Computed values

Compound & Space group & System & Functional & Remark & Result \\
\hline
α-cristobalite SiO2(101) with 4.9 single silanols per nm² & - & band of the antisymmetric C-H stretch of CH3 bonded to Si (4 modes per cell) at the reacting site after the step O-H* + SiMe3Cl → O-SiMe2Cl* + CH4, 1.6 nm² cell & rev-vdW-DF2 & the product may have lower forms & mean length of the stretching bonds 1.102 Å \\
gaseous Rh(acac)(C2H4)2 & - & name: (acetylacetonato)bis(ethylene)rhodium & binary-encounter-Bethe (BEB) theory on Hartree-Fock orbitals with an ωB97M-V threshold & not checked against measurements; Hartree-Fock's electronic state may differ from DFT's & total electron-impact ionization cross section at 8 eV 0.141 Å²; total electron-impact ionization cross section at 10 eV 0.642 Å²; total electron-impact ionization cross section at 12 eV 1.84 Å²; total electron-impact ionization cross section at 15 eV 4.41 Å²; total electron-impact ionization cross section at 20 eV 10.3 Å²; total electron-impact ionization cross section at 30 eV 19.7 Å² \\
beta-Si$_{3}$N$_{4}$ & - & nitrogen self-interstitial, charge +2, spin 1/2, about Cs symmetry, nucleus: N with 3 Si at 1.67 to 1.73 Å, 3.67 Å from the atom with the most spin & HSE06 & - & net p spin on the atom (in its PAW sphere) 0.016 electrons \\
stepped Ru(10$\bar{1}$5) with one Ru atom at a depth of 0.8 Å replaced by Ga & - & - & rev-vdW-DF2 & - & height of Ga above the clean surface's top atoms -0.49 Å; displacement of Ga from the lattice site 0.33 Å; distance from Ga to the nearest Ru 2.66 Å; Bader charge of Ga 0.32 e; largest displacement of a host atom 0.06 Å \\
CO adsorbed on Si-terminated NiSi2(111) & - & - & optB88-vdW//rev-vdW-DF2 & the same calculation in rev-vdW-DF2 missed its lab check on binding energies & harmonic free energy of adsorption at 10 Pa (200 °C) 0.84 eV; harmonic free energy of adsorption at 10 Pa (300 °C) 1.06 eV; harmonic free energy of adsorption at 10 Pa (400 °C) 1.27 eV \\
gas-phase reaction GeF → Ge + F & - & - & PBE0-D3(BJ) & - & bond dissociation enthalpy at 298 K 497.9 kJ/mol; reaction entropy at 298 K and 1 bar 92 J/(mol K) \\
In$_{2}$O$_{3}$ with an amorphous structure & - & O atom (bonded to 3 In; to 4 In without the defect; 2.15 Å from the defect) at interstitial H (charge -1; as a hydroxyl; nearest metals In at 2.7 Å, In at 2.9 Å, In at 2.9 Å, In at 3.0 Å and In at 3.2 Å) & r2SCAN & such values missed their lab check; a learned potential made the glass; the structure isn't a minimum in HSE06; it may ionize in a larger cell; metals trap two of the electrons, and in HSE06 such forms are almost never as stable as charge +1; includes a lasting rearrangement of the glass & quadrupole coupling C_Q of ¹⁷O 3.95 MHz; field-gradient asymmetry η 0.42 \\
amorphous In-Ga-Zn oxide (In:Ga:Zn = 3:1:1) & - & O atom (bonded to 2 In, 1 Ga and 1 Zn; 2.89 Å from the defect) at interstitial H (charge +1; as a hydroxyl; nearest metals In at 2.6 Å, Zn at 2.7 Å, In at 2.7 Å, Ga at 2.7 Å and In at 2.8 Å) & r2SCAN & such values missed their lab check; a learned potential made the glass; the sign means little, as η is near 1 & quadrupole coupling C_Q of ¹⁷O 2.34 MHz; field-gradient asymmetry η 0.96 \\
gas-phase dissociative electron attachment e⁻ + Fe(CO)3(CNMe) → Fe(CO)3⁻ + CNMe & - & CNMe: methyl isocyanide & PBE0-D3(BJ)//ωB97X-D3(BJ) & not checked against measurements; a ground state's spin is unsure & thermochemical threshold energy at 0 K 0.06 eV \\
wurtzite-type AlN with scandium substituted on 16.7% of the cation sites & - & film orientation (0001), +2% biaxial strain, single quasi-random Al$_{40}$Sc$_{8}$N$_{48}$ supercell, mono-domain & r2SCAN & not checked against measurements & piezoelectric constant e33 2.48 C/m²; piezoelectric constant e31 -0.57 C/m²; piezoelectric constant e15 -0.14 C/m²; piezoelectric constant e31,f of a clamped film -1.83 C/m² \\
clean copper (111) surface & - & reaction Hf(NMe2)4 → C8H23HfN4* + H* (by C-H scission; Hf(NMe2)4 = tetrakis(dimethylamido)hafnium) at a full inhibitor layer of methanesulfonic acid (bound by MeSO3H → CH3SO3* + ½ H2; 5.4 per nm²), 1.48 nm² surface unit cell, gas-phase pressure of 10 Pa & transition-state theory on optB88-vdW//r²SCAN+rVV10 & not checked against measurements; an inhibitor lifts off the surface, over an unknown barrier; an unconfirmed saddle; includes a rearrangement of the surface; the inhibitors move aside, over an unknown barrier; the reference layer relaxed to a lower form; with estimated vibrations & log10 of the net rate per site in s⁻¹, ignoring competing reactions (150 °C) -7.0; log10 of the net rate per site in s⁻¹, ignoring competing reactions (250 °C) -6.7; log10 of the net rate per site in s⁻¹, ignoring competing reactions (350 °C) -6.4 \\
InGaZnO4 & P2/m & Cr on Ga's site, Ga and Zn ordered in rows, charge +1, spin 1, about Cs symmetry, nucleus: In with 6 O at 2.14 to 2.23 Å, 3.61 Å from the atom with the most spin, mean of 2 alike & PBEsol on HSE06 geometries & - & net spin on the atom (in its Voronoi cell) 0.005 electrons \\
N_O in amorphous In-Ga-Zn-O (In:Ga:Zn = 2:2:1) & - & first shell of the O site before the defect is introduced: Zn at 1.91 Å, In at 2.14, 2.18 and 2.25 Å & DD-PBE0 & a learned potential made the glass; not checked against measurements, and a related check on crystals missed; a single hole may be bound too weakly; one site in one model & effective correlation energy U 0.36 eV \\
zinc blende Ge$_{0.5}$Si$_{0.5}$ & F$\bar{4}$3m & gallium substituting for germanium & r²SCAN with HSE06 band edges + a hydrogenic model with r²SCAN's band mass & this method missed its lab check & transition level above valence band (0/-1) 0.03 eV; transition level below conduction band (0/-1) 1.06 eV \\
clean TiN(100) & - & reaction MoO2Cl2 → MoO2Cl* + Cl*, surface cell area 1.16 nm² & rev-vdW-DF2//r²SCAN+rVV10 & not checked against measurements & reaction energy (from the separated reactants to the adsorbed products) -3.53 eV \\
BaPdSb$_{2}$ & Cmcm & geometry optimized at the r²SCAN level, axis convention a < c < b & r2SCAN & without dispersion, so weakly bound layers or chains may lie too far apart & mean Fermi velocity 7.14 ×10⁵ m/s \\
neutral Mg atom interacting with a neutral Ca atom in vacuum & - & in the lowest electronic state located & scalar-relativistic r²SCAN & - & energy of the next electron configuration found above the lowest (0.125 Å apart) 0.05 eV; energy of the next electron configuration found above the lowest (0.15 Å apart) 0.18 eV; energy of the next electron configuration found above the lowest (0.2 Å apart) 0.60 eV; energy of the next electron configuration found above the lowest (0.5 Å apart) 0.20 eV; energy of the next electron configuration found above the lowest (0.6 Å apart) 0.84 eV; energy of the next electron configuration found above the lowest (0.7 Å apart) 0.73 eV \\
bare (001) face of TiSi$_{2}$ in the C54 structure (Strukturbericht notation) & - & butylphosphonic acid adsorbed, 1.57 nm² surface unit cell, gas-phase pressure of 10 Pa & transition-state theory on rev-vdW-DF2//r²SCAN+rVV10 & not checked against measurements; the slab has a lower form & log10 of the equilibrium fractional coverage by the intact molecule, ignoring reactions (250 °C) 0.0 \\
Ir(211) with adsorbed CF$_{3}$C(O)CC(CF$_{3}$)O & - & - & RPBE//rev-vdW-DF2 & the same calculation in rev-vdW-DF2 missed its lab check & formation energy (against H2O(g), CH4(g), HF(g) and H2(g)) 10.91 eV \\
anatase-type TiO$_{2}$ & - & (001) epilayer with 0% biaxial strain, sp. gr. I41/amd & PBEsol & not checked against measurements & strain energy relative to the stress-free cell 0.0 meV per formula unit; mean in-plane stress (positive if tensile) 0.0 GPa \\
the aqueous cleavage of the Al-O bond of Al(OH)2(H2O)-OSi(OH)3 (a cluster model of a silicate of Al) by H2O2 (keeping its O-O bond) & - & 3 further explicit waters, etchant at 1 mol/L, a path on which the metal first binds the new group & PBE0-D3(BJ)/SMD//B3LYP-D4 & this method missed its lab check; the change with temperature is unreliable; the metal has fewer neighbors than in many solids, so may react far more easily than its film; the metal may hold too few waters; ωB97M-V's barriers on metals are below measured ones; forms with a further bridge, which can be much lower, were left out & log10 of the Eyring rate per bond in s⁻¹ (80 °C, 1 mol/L of etchant) 3.0 \\
adsorbed cyclic CH(SiH$_{3}$)CHCHCHCH on the CoSi(100) surface exposing both Co and Si & - & - & rev-vdW-DF2 & some starts fell apart, so it may be short-lived & longest C-C bond length within the adsorbate 1.54 Å \\
antiperovskite Ca3AuN & - & r2SCAN structure & LAK + Boltzmann transport with a constant relaxation time & the same calculation in r2SCAN missed its lab check on Hall coefficients for a constant mean free path; the mean Hall coefficient's sign depends on the scattering that is assumed & ordinary weak-field Hall coefficient at 295 K (negative if electron-like) 0.502 ×10⁻¹⁰ m³/C \\
a-In–Ga–Zn–O with cation ratio In:Ga:Zn = 1:1:2 & - & Zn atom (neighbours O at 1.89, 1.91 and 1.98 Å; H at 1.67 Å; nearest metal Zn at 3.06 Å; 1.67 Å from the defect) at interstitial H (charge -1; as H on metal; nearest metals Zn at 1.7 Å, In at 1.9 Å, Zn at 2.7 Å, Ga at 2.9 Å and Zn at 3.4 Å) & r2SCAN & such values missed their lab check; a learned potential made the glass; usually not the lowest form at this charge; includes a lasting rearrangement of the glass & quadrupole coupling C_Q of ⁶⁷Zn 34.1 MHz; field-gradient asymmetry η 0.74 \\